We ran r2SCAN meta-GGA on an interstitial Co in OSG (SiCOH) (a quarter of bridging linkages CH2) (charge state q = +1, lowest-energy site per supercell, averaged over supercells) (remark: this method missed its lab check; the glass is a bond-switching model) and found that its shortest interatomic distance from Co is 1.88 Å.

When an extra Co atom in amorphous Si4O5N2 (charge +1, mean over cells' lowest sites) is calculated with r2SCAN meta-GGA (remark: this method missed its lab check; a learned potential made the glass), the shortest interatomic distance from Co is 1.89 Å.

We ran r2SCAN meta-GGA on Co_i in amorphous La2Hf2O7 (charge state q = +2, lowest-energy site per supercell, averaged over supercells) (remark: this method missed its lab check; a learned potential made the glass) and found that its shortest interatomic distance from Co is 1.92 Å.

When interstitial Co at the perfect 60° dislocation in Si (space group Fd-3m) (Burgers vector 1/2⟨110⟩, line along ⟨110⟩, glide plane (111), core structure: glide set, with a 5/7 ring and its core atoms paired along the line, one defect per 15.4 Å of line) is calculated with r2SCAN meta-GGA, the nearest-neighbor distance of Co at the dislocation core, charge state +1 is 2.34 Å, the Löwdin atomic charge of Co at the dislocation core (defect charge state +1) is 0.73 e, the m_Hirshfeld(Co) at the dislocation core, q = +1 is 1.50 μ_B, the distance of the lowest-energy site from the dislocation core centre, charge state +1 is 5.0 Å and the excess Voronoi volume, in the undecorated dislocation core, of the lowest-energy site for defect charge +1 is -4.3 %.